DFT results

Nb₂TaMo (Pmmm); vdW-DF2; volume: 19 Å³ per atom
SrHgSn (P6₃mc), under uniaxial strain of -2% in the [0001] direction; BEEF-vdW; density of states within about 0.2 eV of the Fermi level: 0.189 states/eV per atom; energy relative to the unstrained cell: 1.206 meV/atom; uniaxial stress, positive in tension: -0.610 GPa